DFT results

1. 0.25 ML O(fcc)/Ir(111)-(2×2), surface Ir atom (bonded to H and 9 Ir, and to Si of the adsorbate; 1.1 Å below the adsorbate-free surface's top heavy atom) beside reacted SiH4 (split into SiH2 (on Ir and O) and 2 × H (on Ir)), surface coverage 0.98 nm⁻²: RPBE ΔSCF on r2SCAN+rVV10 geometries (remark: its lab check passed, but had no case like this; other products may be lower) Ir 4f7/2 BE (vs. EF, one-point calibration to experiment) 60.71 eV, Ir 4f7/2 relative binding energy (substrate line set to zero) -0.10 eV
2. V in Im-3m, averaged over orientations, single crystal with fully diffuse surfaces: RPBE + a Boltzmann size-effect model (remark: not checked against measurements; the mean free path is too short for Boltzmann transport to be reliable) square-wire resistivity at 295 K and 5 nm linewidth 32.3 μΩ·cm, square-wire resistivity at 295 K and 10 nm linewidth 28.9 μΩ·cm, square-wire resistivity at 295 K and 20 nm linewidth 27.2 μΩ·cm, square-wire resistivity at 295 K and 50 nm linewidth 26.3 μΩ·cm
3. hydroxylated wurtzite ZnO(0001), with 5.6 bridging OH per nm², after replacing 3.7 OH per nm² by Br, 1.08 nm² cell: r2SCAN+rVV10 (remark: the polar slab has an unscreened field) energy of the highest occupied electronic state in the slab's upper half, with the vacuum level at zero -6.61 eV, LUMO energy of the top half of the slab with respect to the vacuum level -4.88 eV
4. CO/Ni(111), surface cell area 0.85 nm²: RPBE//rev-vdW-DF2 (remark: not checked against measurements; the surface itself rearranges; a forced packing, past saturation) adsorption energy per adsorbate averaged over the adlayer, 16.5 per square nanometre, negative if bound -0.36 eV
5. zinc-blende aluminum arsenide, hydrogen in an interstitial position, charge -1, C2v symmetry, local vibrational mode: the highest of 4: r2SCAN (remark: the cell may be too small) harmonic frequency shift on replacing the defect's hydrogen with deuterium -327.6 1/cm, harmonic isotopic frequency ratio ω_H/ωD (D substituted for the H atom of the defect) 1.409
6. silicon carbide (SiC) in #186, cleavage along the (0001) plane, polytype: 4H, atomic plane spacing at cut: 1.89 Å, terminations: Si on one face, C on the other: r2SCAN energy per unit area to pull the two half-crystals rigidly apart by 0.15 Å 0.293 J m-2, energy per unit area to pull the two half-crystals rigidly apart by 0.3 Å 0.956 J m-2, energy per unit area to pull the two half-crystals rigidly apart by 0.45 Å 1.774 J m-2, energy per unit area to pull the two half-crystals rigidly apart by 0.52 Å 2.174 J m-2, energy per unit area to pull the two half-crystals rigidly apart by 0.6 Å 2.631 J m-2, energy per unit area to pull the two half-crystals rigidly apart by 0.8 Å 3.732 J m-2
7. free-standing (111) slab of polar orthorhombic (Pca21) ZrO2 with 5 cation layers, c as the polar axis, uptake of 5 H2O per surface in a 46 Å² cell: LDA on r2SCAN+rVV10 geometries (remark: the same calculation in r2SCAN+rVV10 missed its lab check; includes the effect of the field from its faces' net charge) integral adsorption energy per H2O, starting from the uncovered film (negative for exothermic uptake) -1.442 eV
8. pristine Co(0001), reaction Hf(NMe2)4 → Hf(NMe2)3* + NMe2* (Hf(NMe2)4 = tetrakis(dimethylamido)hafnium) at a full inhibitor layer of butanethiol (bound by BuSH → C4H9S* + ½ H2; 6.1 per nm²), less one molecule per cell,, surface cell area 1.47 nm², p = 10 Pa: transition-state theory on rev-vdW-DF2//r2SCAN+rVV10 (remark: not checked against measurements; a structure isn't fully relaxed; a surface atom is drawn up, over an unknown barrier; from a constrained structure, not a true saddle; with estimated vibrations) log10 k_fwd (k_fwd in s⁻¹, adsorbed reactant) at 250 °C -38.8
9. silicon (001) (clean, 2x1 reconstruction), band of the Sb-H stretch of SbH2 bonded to Si (the lower in wavenumber of 2 such; one mode per cell) at the reacting site after the step SbH3(g) → SbH2* + H* (at the two atoms of one dimer (bare Si and bare Si)), cell area 2.4 nm²: PBEsol (remark: the product may have lower forms) mean bond distance of the stretching bonds 1.750 Å
10. reaction W((CH3)3CN)2* → W(CH3C(CH2)(CH3)N)((CH3)3CN)* + H* on Si-terminated tetragonal WSi2(112): RPBE//rev-vdW-DF2 activation energy from the adsorbed reactant 1.61 eV
11. gas-phase dissociative electron attachment e⁻ + Mo(NtBu)Cl2 → Mo(NtBu)Cl + Cl⁻: B2GP-PLYP-D3(BJ)//ωB97X-D3(BJ) (remark: not checked against measurements) 0 K thermochemical threshold energy 0.79 eV
12. glassy InGaZnO4, Zn atom (bonded to 4 O; 2.53 Å from the defect) at interstitial H (charge +1; as a hydroxyl; nearest metals Zn at 2.5 Å, Zn at 2.5 Å, In at 2.6 Å, Zn at 2.7 Å and Ga at 3.1 Å): r2SCAN (remark: such values missed their lab check; a learned potential made the glass; includes a lasting rearrangement of the glass; the sign means little, as η is near 1) ⁶⁷Zn quadrupole coupling constant (C_Q) -28.4 MHz, quadrupole asymmetry parameter η 0.92
13. amorphous 1:2:1 indium-gallium-zinc oxide, O atom (bonded to 1 Ga and 2 Zn; 3.52 Å from the defect) at an O vacancy (charge +2; the missing O was bonded to 1 Ga and 3 Zn; nearest metals Zn at 2.2 Å, Zn at 2.4 Å, Ga at 2.7 Å, Zn at 2.9 Å and In at 3.5 Å): r2SCAN (remark: such values missed their lab check; a learned potential made the glass) NQCC C_Q for ¹⁷O 4.63 MHz, quadrupole asymmetry parameter η 0.16
14. cyclo-CH2CH2CH2CHCH adsorbed on Mo(111): rev-vdW-DF2 (remark: this method missed its lab check) adsorption energy ΔE_ads (exothermic negative) -1.70 eV, formation energy relative to CH4(g) and H2(g) 3.11 eV
15. bond scission in a free Mo(CO)5(PH3) molecule to form Mo(CO)4(PH3) and CO: PBE0-D3(BJ)//ωB97X-D3(BJ) (remark: not checked against measurements) 0 K bond dissociation energy 1.77 eV
16. the gas-phase dissociative electron attachment e⁻ + Si(OH)2(OEt)2 → Si(OH)(OEt)2⁻ + OH: PBE0-D3(BJ)//ωB97X-D3(BJ) (remark: not checked against measurements) 0 K thermochemical threshold energy 4.33 eV
17. InGaZnO4 (R3m) with F on 6.25% of the O sites (3.1×10²¹ cm⁻³), crystal with Ga and Zn in separate layers, periodic array of neutral dopants, site beside 1 Ga and 3 Zn, at the undoped r2SCAN lattice, site symmetry 3m, no spin-orbit coupling: HSE06 on r2SCAN geometries (remark: this method missed its lab check; another form is close in energy, and other methods may prefer it) Drude effective mass in the c direction of the dopant-free host with the same number of electrons in rigid bands 1.05 mₑ, Drude effective mass transverse to the c axis of the dopant-free host with the same number of electrons in rigid bands 0.532 mₑ
18. monoclinic hafnium dioxide, tin incorporated on the hafnium sublattice, charge -1, spin 1/2, about C1 symmetry, nucleus: Sn with 6 O at 2.06 to 2.37 Å, part of the defect and with the most spin: HSE06 (remark: this charge is never the stable one; the isotropic part lacks core polarization) isotropic ¹¹⁹Sn hyperfine coupling constant A_iso -25721 MHz, anisotropic part (A∥ − a)/2 of the ¹¹⁹Sn hyperfine interaction -73.0 MHz
19. the gas-phase reaction SiMe(NMe2)3 + H2O → SiMe(NMe2)2(OH) + HNMe2: PBE0-D3(BJ) magnitude of the imaginary vibrational frequency at the first-order saddle point 675 1/cm, internuclear distance of the partially broken O-H bond in the activated complex 1.313 Å, internuclear distance of the partially broken Si-N bond in the activated complex 1.898 Å, interatomic distance between nitrogen and hydrogen in the transition state, for the bond that forms 1.166 Å, interatomic distance between silicon and oxygen in the transition state, for the bond that forms 2.247 Å
20. third transition state in the aqueous cleavage of the Si-O bond of Si(OH)3-OSiH3 (a cluster model of SiO2) by water (helped by acetic acid), 3 further explicit waters, etchant at 1 mol/L, associative path; at this point: H transfer: ωB97M-V/SMD//B3LYP-D4 Si–O(leaving group) Wiberg bond index 0.43, IAO partial charge of the central Si 1.87 e, leaving-oxygen IAO charge -0.90 e
21. interstitial H near the interface of Si4O5N2 on Si(001), 1.3 Å into the Si from interface 1, bonded to 1 Si at charge +1, bonded to 1 Si at charge -1: HSE06 (remark: one site in one model; includes a wider rearrangement of the stack; not converged with the cell's size; its depth differs with its charge; this method missed its lab check; includes rebonding) ΔQ = (Σ mi ΔR_i²)^½ between charge states +1 and -1 7.2 amu^½ Å
22. beta-nickel monoaluminide, no grain boundaries, completely diffuse surface scattering, orientation average: PBEsol + a Boltzmann size-effect model (remark: not checked against measurements; its bulk resistivity comes from a calculation that missed its lab check) square-wire resistivity at 295 K and 5 nm linewidth 20.9 μΩ·cm, square-wire resistivity at 295 K and 10 nm linewidth 13.4 μΩ·cm, square-wire resistivity at 295 K and 20 nm linewidth 9.47 μΩ·cm, square-wire resistivity at 295 K and 50 nm linewidth 6.98 μΩ·cm
23. an O vacancy holding two H in amorphous In-Ga-Zn oxide (In:Ga:Zn = 4:2:3), mean over sites: HISS + transition-state theory with r2SCAN prefactors (remark: a learned potential made the glass; not checked against measurements; in r2SCAN it would probably ionise first at some sites) log10 of the hop rate (s⁻¹) for the lowest-barrier H jump between metal atoms, charge state 0, 100 °C 3.3, log10 of the hop rate (s⁻¹) for the lowest-barrier H jump between metal atoms, charge state 0, 250 °C 6.1, log10 of the hop rate (s⁻¹) for the lowest-barrier H jump between metal atoms, charge state 0, 400 °C 6.9
24. aqueous conversion of [As(C3H3O4)(OH)2] (trigonal pyramidal, singlet, ligand bound by 1 carboxyl O, protonated at carboxyl O) to [As(C3H2O4)(OH)] (trigonal pyramidal, singlet, ligand bound by 2 carboxyl O), balanced by liquid water; ligand, in any protonation state: malonate: LC-ωPBE-D3(BJ)/SMD//B3LYP-D4 with no outer waters (remark: not checked against measurements) ΔG° at 25 °C 10.3 kJ/mol